First-principles data

[r2SCAN with HSE06 band edges] GaN(000-1) with a ScNiSi overlayer (remark: this method failed its lab check): electron Schottky barrier = 0.74 eV, hole Schottky barrier = 2.41 eV
[r2SCAN+rVV10 with HSE06 band edges] W(110) on lithium niobate-structured LiTaO3(11−20): electron Schottky barrier = 1.27 eV
[r2SCAN with hybrid band edges] interface between a-Sc0.7Mg0.3O1.35 and SiGe3 (remark: a learned potential made the glass; this method failed its lab check): band offset CBM(Sc0.7Mg0.3O1.35) − CBM(SiGe3) = 2.431 eV, band offset VBM(SiGe3) − VBM(Sc0.7Mg0.3O1.35) = 2.596 eV
[r2SCAN with HSE06 band edges] Si(111) with a Pd2As overlayer (remark: this method failed its lab check): electron Schottky barrier = 0.63 eV, hole Schottky barrier = 0.49 eV
[r2SCAN with hybrid band edges] interface between a-Si0.8Pr0.2O1.9 and GaN (remark: a learned potential made the glass; this method failed a lab check: barrier for electrons; 4f levels left out): band offset CBM(Si0.8Pr0.2O1.9) − CBM(GaN) = 3.151 eV
[r2SCAN with HSE06 band edges] In2AsP(110) with a Ni4B3 overlayer (remark: this method failed its lab check): electron Schottky barrier = -0.12 eV, hole Schottky barrier = 0.87 eV
[r2SCAN with HSE06 band edges] BeTe(110) with a Pb overlayer (remark: this method failed a lab check: a barrier's change between two contacts on one III–V crystal; this method failed a lab check: a barrier's change between two nitrides or other such compounds on Si or Ge): electron Schottky barrier = 1.74 eV, hole Schottky barrier = 0.67 eV
[r2SCAN with HSE06 band edges] GaP(001) with an IrSi overlayer (remark: this method failed a lab check: a barrier's change between two contacts on one III–V crystal; this method failed a lab check: a barrier's change between two nitrides or other such compounds on Si or Ge): electron Schottky barrier = 1.27 eV, hole Schottky barrier = 0.96 eV
[r2SCAN with HSE06 band edges] GaN(000-1) with a ZrAg overlayer (remark: this method failed its lab check): electron Schottky barrier = 0.80 eV, hole Schottky barrier = 2.35 eV
[r2SCAN+rVV10 with HSE06 band edges] 1L-GaSe contacted by V(110) (remark: the sheet didn't stay whole; this method failed a lab check: a barrier's change between two contacts, against spectra): electron Schottky barrier = 1.477 eV, hole Schottky barrier = 1.511 eV
[r2SCAN+rVV10 with HSE06 band edges] I-4 Ni3P(110) on F-43m ZnTe(110) (remark: this method failed a lab check: a barrier's change between two metals on one substrate): electron Schottky barrier = 1.08 eV, hole Schottky barrier = 0.96 eV
[r2SCAN with hybrid band edges] amorphous Ta0.6Ba0.4O1.9 on GaN (remark: a learned potential made the glass; this method failed a lab check: barrier for electrons): band offset CBM(Ta0.6Ba0.4O1.9) − CBM(GaN) = 1.937 eV
[DFT-r2SCAN] NiSi2(110)/Si(110) interface (remark: an idealized interface; this method failed its lab check): electron injection barrier at the contact = 0.33 eV, p-type Schottky barrier height = 0.45 eV
[r2SCAN with HSE06 band edges] GaN(000-1) with a Ni2P overlayer (remark: this method failed its lab check): electron Schottky barrier = 0.61 eV, hole Schottky barrier = 2.55 eV
[r2SCAN with HSE06 band edges] ZnTe(001) with a Mo2B overlayer (remark: this method failed its lab check): electron Schottky barrier = 1.65 eV, hole Schottky barrier = 0.31 eV
[r2SCAN+rVV10 with HSE06 band edges] Pd(100) [Fm-3m] on top of NiO(100) [Fm-3m] (remark: this method failed a lab check: a barrier's change between two metals on one substrate): electron Schottky barrier = 2.90 eV, hole Schottky barrier = 1.73 eV
[r2SCAN with HSE06 band edges] GaN(000-1) with a VGe2 overlayer (remark: this method failed its lab check): electron Schottky barrier = 0.79 eV, hole Schottky barrier = 2.36 eV
[r2SCAN+rVV10 with HSE06 band edges] IrGe4(0001) [P3121] on top of Al2O3(01-12) [R-3c] (remark: this method failed a lab check: a barrier's change between two metals on one substrate): electron Schottky barrier = 4.01 eV, hole Schottky barrier = 4.19 eV
[r2SCAN+rVV10 with HSE06 band edges] PaAs2(101) [P4/nmm] on top of La2GeI2(0001) [R-3m] (remark: this method failed a lab check: a barrier's change between two metals on one substrate): electron Schottky barrier = 0.07 eV, hole Schottky barrier = 0.57 eV
[r2SCAN+rVV10 with HSE06 band edges] YSe(100) [Fm-3m] on top of CrN(100) [Fm-3m] (remark: this method failed a lab check: a barrier's change between two metals on one substrate): electron Schottky barrier = 0.48 eV, hole Schottky barrier = 1.13 eV
[r2SCAN with HSE06 band edges] GaSb(001) with a Cu overlayer (remark: this method failed a lab check: a barrier's change between two contacts on one III–V crystal; this method failed a lab check: a barrier's change between two nitrides or other such compounds on Si or Ge): electron Schottky barrier = 0.37 eV, hole Schottky barrier = 0.16 eV [measured: Cu on GaSb: Schottky barrier for electrons = 0.47 eV (300 K, n-type; average where reported values spread)]
[r2SCAN with hybrid band edges] interface between a-Ba0.6Hf0.4O1.4 and GaN (remark: a learned potential made the glass; this method failed a lab check: barrier for electrons): band offset CBM(Ba0.6Hf0.4O1.4) − CBM(GaN) = 1.681 eV
[r2SCAN with HSE06 band edges] O-terminated diamond(111) with a VCoSi overlayer (remark: this method failed its lab check): electron Schottky barrier = 2.59 eV, hole Schottky barrier = 2.70 eV
[r2SCAN+rVV10 with HSE06 band edges] TiAl(101) on YPO4(100) (zircon structure): electron Schottky barrier = 3.02 eV
[r2SCAN+rVV10 with HSE06 band edges] Cu(111) on ZnTiO3(10−14) (ilmenite structure): electron Schottky barrier = 1.59 eV
[r2SCAN+rVV10 with HSE06 band edges] HoTl(100) [Pm-3m] on top of Cu2ZnGeTe4(001) [I-4] (remark: this method failed a lab check: a barrier's change between two metals on one substrate; 4f levels left out): electron Schottky barrier = -0.06 eV, hole Schottky barrier = 0.45 eV
[r2SCAN with HSE06 band edges] GaN(000-1) with an ErSb overlayer (remark: this method failed its lab check; 4f levels left out): electron Schottky barrier = 0.24 eV, hole Schottky barrier = 2.91 eV
[r2SCAN+rVV10 with HSE06 band edges] Pm-3m NdZn(100) on P-4m2 Si3Ge(110) [diamond structure (100)] (remark: this method failed a lab check: a barrier's change between two metals on one substrate; 4f levels left out): electron Schottky barrier = 0.26 eV, hole Schottky barrier = 0.57 eV
[r2SCAN with hybrid band edges] interface between a-B0.9Al0.1O1.5 and 1L-WS2 (remark: a learned potential made the glass; this method failed its lab check): band offset CBM(B0.9Al0.1O1.5) − CBM(WS2) = 3.045 eV, band offset VBM(WS2) − VBM(B0.9Al0.1O1.5) = 4.897 eV
[r2SCAN with HSE06 band edges] AlGaAs2(001) with a MoN overlayer (remark: this method failed a lab check: a barrier's change between two contacts on one III–V crystal; this method failed a lab check: a barrier's change between two nitrides or other such compounds on Si or Ge): electron Schottky barrier = 1.39 eV, hole Schottky barrier = 0.35 eV
[r2SCAN with HSE06 band edges] InGaAs2(001) with a HfSi2 overlayer (remark: this method failed a lab check: a barrier's change between two contacts on one III–V crystal; this method failed a lab check: a barrier's change between two nitrides or other such compounds on Si or Ge): electron Schottky barrier = -0.15 eV, hole Schottky barrier = 0.67 eV
[DFT-r2SCAN] NiSi0.5Ge0.5(010)/Si0.5Ge0.5(001) interface with Sc substituted for Ni, 1.62×10¹⁴ per cm² (remark: another sort of site lies lower; a lone dopant may differ; an idealized interface; this method failed its lab check): electron injection barrier at the contact = 0.41 eV, p-type Schottky barrier height = 0.19 eV